Calculated properties

compound, space group, system, experimental value, theory, remark, result
Ag₃Zn, "Pm3̄m, no. 221", "(1 1 1) surface, t_film = 4.6 Å", -, DFT-PBE, doubtful, DOS near EF (about ±0.2 eV) 0.354 states/eV per atom
AgCuIn₄, "I422, no. 97", "(1 0 0) surface, t_film = 13.8 Å", -, SevenNet-0 (machine-learned potential), -, surface energy γ 0.39 J/m^2
rocksalt tin monophosphide, -, -, a = 5.536 Å (NaCl type), DFT-PBEsol, -, a-axis length 5.516 Å
ordered ZnS₀.₇₅Se₀.₂₅, "P3m1, no. 156", -, -, PET-OMAD-S (machine-learned potential), -, atomic volume 20.0 Å³/atom